Simulation summary

formula & symmetry & method & g(E$_F$) [per eV per atom] \\
\hline
FePd$_2$F$_8$ & C2/m & r2SCAN+U & 0.11 \\